Computed values

FeRh2In in R-3m
functional: AM05+SOC
remark: not the ground state
net magnetic moment: 0.00 μB per atom

Ca2SbI in R-3m, #166
functional: revTPSS
mean electron effective mass: 0.39 electron masses

Ba3NiO4 in R-3c, #167
functional: r2SCAN meta-GGA
volume: 18.4 Å³ per atom

InAl2NAs2 in P3m1
functional: PBEsol+D3(BJ)
volume: 19.6 Å³ per atom

BaAgN2 in P4/mmm, #123
functional: OFR2
density of states within about 0.2 eV of the Fermi level: 1.088 states/eV per atom
mean Fermi velocity: 2.932 10⁵ m/s

Nb4Mo in I4/m, +0.5% biaxial strain in the (001) plane
functional: DFT (PBEsol)
remark: without LO-TO splitting
highest zone-center phonon frequency: 225 cm⁻¹

ordered W0.75Mo0.25S0.5Se1.5 in P3m1, #156
functional: HISS
theoretical smallest direct gap: 1.063 eV

ordered In0.25Ga0.75N in R3m, #160
functional: SevenNet-0 (machine-learned potential)
lowest optical phonon at the zone centre (negative if imaginary): 76.70 cm⁻¹

NbPdAl in I4mm, #107
functional: DFT (PBEsol)
elastic Debye temperature: 431.4 K

TaW2Mo in Immm, #71
functional: PBEsol+DMFT
largest lasting moment of a d shell in the paramagnet: 0.053 μB
largest instantaneous moment of a d shell: 1.709 μB
mass enhancement of the quasiparticles: 1.019

MgMoIr2 in P4/mmm
functional: v2-sregTM
density of states within about 0.2 eV of the Fermi level: 0.584 states/eV per atom
mean Fermi velocity: 5.727 10⁵ m/s

Al2BAs3 in P3m1, #156
functional: MS2
volume: 19.8 Å³ per atom